Calculated properties

[PBEsol+DMFT] Ag3TiAl4 [P4/mmm], on the lattice of Ag3CoAl4: long-time d-shell moment in the paramagnet (maximum over sites) = 0.117 μ_B, largest instantaneous d-shell magnetic moment = 1.621 μ_B, mass enhancement factor = 1.062
[PBEsol+DMFT] TiIr₅P (titanium iridium phosphide) [P4/mmm, tetragonal]: long-time d-shell moment in the paramagnet (maximum over sites) = 0.000 μ_B, largest instantaneous d-shell magnetic moment = 1.553 μ_B, mass enhancement factor = 1.007
[PBEsol+DMFT] Co-Al-Sn compound Co₄Al₃Sn [P4/mmm, tetragonal]: long-time d-shell moment in the paramagnet (maximum over sites) = 0.230 μ_B, largest instantaneous d-shell magnetic moment = 1.334 μ_B, mass enhancement factor = 1.449
[PBEsol+DMFT] HfZr2VN2 [Amm2]: long-time d-shell moment in the paramagnet (maximum over sites) = 0.377 μ_B, largest instantaneous d-shell magnetic moment = 1.879 μ_B, mass enhancement factor = 1.226
[PBEsol+DMFT] NaNiTiS₄ (sodium nickel titanium sulfide) [Cm, monoclinic], P = 2.5 GPa: long-time d-shell moment in the paramagnet (maximum over sites) = 0.169 μ_B, largest instantaneous d-shell magnetic moment = 1.409 μ_B, mass enhancement factor = 1.191
[PBEsol+DMFT] MoSi2-type PdZr₂ [I4/mmm, tetragonal], sheared by +4.5% between the [110] and [001] axes: long-time d-shell moment in the paramagnet (maximum over sites) = 0.026 μ_B, largest instantaneous d-shell magnetic moment = 0.796 μ_B, mass enhancement factor = 1.008
[PBEsol+DMFT] L12 Pd₃Pt, -3% biaxial strain parallel to (001): long-time d-shell moment in the paramagnet (maximum over sites) = 0.093 μ_B, largest instantaneous d-shell magnetic moment = 0.745 μ_B, mass enhancement factor = 1.114
[PBEsol+DMFT] Sc-Ni-Ag compound Sc₂NiAg [P4/mmm, tetragonal]: long-time d-shell moment in the paramagnet (maximum over sites) = 0.058 μ_B, largest instantaneous d-shell magnetic moment = 1.028 μ_B, mass enhancement factor = 1.084
[PBEsol+DMFT] Hf₃VN₄ (hafnium vanadium nitride) [P6̄m2, hexagonal], with the lattice vectors of Hf₃NbN₄: long-time d-shell moment in the paramagnet (maximum over sites) = 0.814 μ_B, largest instantaneous d-shell magnetic moment = 1.888 μ_B, mass enhancement factor = 1.520
[PBEsol+DMFT] Ba2RuInO6 [Fm-3m] (remark: not the ground state): long-time d-shell moment in the paramagnet (maximum over sites) = 2.389 μ_B, largest instantaneous d-shell magnetic moment = 2.701 μ_B
[PBEsol+DMFT] Nb-V-Ag compound NbVAg₈ [Cmmm, orthorhombic]: long-time d-shell moment in the paramagnet (maximum over sites) = 1.053 μ_B, largest instantaneous d-shell magnetic moment = 2.257 μ_B, mass enhancement factor = 1.475
[PBEsol+DMFT] Mg-Zr-Pd compound MgZrPd₂ [P4/mmm, tetragonal]: long-time d-shell moment in the paramagnet (maximum over sites) = 0.017 μ_B, largest instantaneous d-shell magnetic moment = 0.637 μ_B, mass enhancement factor = 1.005
[PBEsol+DMFT] Hg₂Mn₃S₂Te₃ [R3m, rhombohedral] (remark: not the ground state): long-time d-shell moment in the paramagnet (maximum over sites) = 4.583 μ_B, largest instantaneous d-shell magnetic moment = 4.619 μ_B
[PBEsol+DMFT] V-Ag-Pd compound V₂AgPd₅ [I4/mmm, tetragonal] (remark: not the ground state): long-time d-shell moment in the paramagnet (maximum over sites) = 2.248 μ_B, largest instantaneous d-shell magnetic moment = 2.717 μ_B
[PBEsol+DMFT] NbTaAl2 [Cmmm]: long-time d-shell moment in the paramagnet (maximum over sites) = 0.079 μ_B, largest instantaneous d-shell magnetic moment = 1.708 μ_B, mass enhancement factor = 1.050
[PBEsol+DMFT] Ni-Cu compound Ni₂Cu₃ [R3̄m, rhombohedral]: long-time d-shell moment in the paramagnet (maximum over sites) = 0.214 μ_B, largest instantaneous d-shell magnetic moment = 1.000 μ_B, mass enhancement factor = 1.845
[PBEsol+DMFT] MoVN [P3m1], on the lattice of TiVN: long-time d-shell moment in the paramagnet (maximum over sites) = 0.230 μ_B, largest instantaneous d-shell magnetic moment = 1.792 μ_B, mass enhancement factor = 1.252
[PBEsol+DMFT] Ag₂RuBr₆ (silver ruthenium bromide) [Fm3̄m, cubic], with the lattice vectors of K₂RuBr₆: long-time d-shell moment in the paramagnet (maximum over sites) = 1.711 μ_B, largest instantaneous d-shell magnetic moment = 2.125 μ_B
[PBEsol+DMFT] Hf-Fe-Co-Pt compound Hf₃Fe₂CoPt₆ [C2/m, monoclinic]: long-time d-shell moment in the paramagnet (maximum over sites) = 1.971 μ_B, largest instantaneous d-shell magnetic moment = 2.376 μ_B
[PBEsol+DMFT] TiSn2S3Se3 [R3]: long-time d-shell moment in the paramagnet (maximum over sites) = 0.042 μ_B, largest instantaneous d-shell magnetic moment = 1.426 μ_B
[PBEsol+DMFT] Pd4Ni [Fmmm]: long-time d-shell moment in the paramagnet (maximum over sites) = 0.666 μ_B, largest instantaneous d-shell magnetic moment = 1.072 μ_B, mass enhancement factor = 1.626
[PBEsol+DMFT] AsLaRu₂Si [I4mm, tetragonal], -1% biaxial strain parallel to (001): long-time d-shell moment in the paramagnet (maximum over sites) = 0.045 μ_B, largest instantaneous d-shell magnetic moment = 1.446 μ_B, mass enhancement factor = 1.078
[PBEsol+DMFT] A15 AlMo₃ [Pm3̄n, cubic]: long-time d-shell moment in the paramagnet (maximum over sites) = 0.036 μ_B, largest instantaneous d-shell magnetic moment = 1.749 μ_B, mass enhancement factor = 1.101
[PBEsol+DMFT] HfTi2SnC4 [P3m1]: long-time d-shell moment in the paramagnet (maximum over sites) = 0.041 μ_B, largest instantaneous d-shell magnetic moment = 1.479 μ_B
[PBEsol+DMFT] V-Pd compound VPd₇ [Fm3̄m, cubic]: long-time d-shell moment in the paramagnet (maximum over sites) = 1.576 μ_B, largest instantaneous d-shell magnetic moment = 2.394 μ_B, mass enhancement factor = 1.635
[PBEsol+DMFT] Na₂LiFe₃O₆ (sodium lithium iron oxide) [C2/m, monoclinic]: long-time d-shell moment in the paramagnet (maximum over sites) = 4.727 μ_B, largest instantaneous d-shell magnetic moment = 4.752 μ_B
[PBEsol+DMFT] CoNiB (cobalt nickel boride) [Fmmm, orthorhombic]: long-time d-shell moment in the paramagnet (maximum over sites) = 0.353 μ_B, largest instantaneous d-shell magnetic moment = 1.483 μ_B, mass enhancement factor = 1.610
[PBEsol+DMFT] Y-Pd-Al compound YPd₃Al₂ [P6/mmm, hexagonal]: long-time d-shell moment in the paramagnet (maximum over sites) = 0.011 μ_B, largest instantaneous d-shell magnetic moment = 0.706 μ_B, mass enhancement factor = 1.011
[PBEsol+DMFT] Ta-Ru compound TaRu₃ [P6₃/mmc, hexagonal]: long-time d-shell moment in the paramagnet (maximum over sites) = 0.133 μ_B, largest instantaneous d-shell magnetic moment = 1.537 μ_B, mass enhancement factor = 1.165
[PBEsol+DMFT] Heusler AlIr₂Mn [Fm3̄m, cubic]: long-time d-shell moment in the paramagnet (maximum over sites) = 3.690 μ_B, largest instantaneous d-shell magnetic moment = 3.837 μ_B
[PBEsol+DMFT] ZnPtNi2N [P4/mmm]: long-time d-shell moment in the paramagnet (maximum over sites) = 0.143 μ_B, largest instantaneous d-shell magnetic moment = 1.058 μ_B, mass enhancement factor = 1.390
[PBEsol+DMFT] B20 rhodium germanide [P2₁3, cubic]: long-time d-shell moment in the paramagnet (maximum over sites) = 0.017 μ_B, largest instantaneous d-shell magnetic moment = 1.177 μ_B, mass enhancement factor = 1.092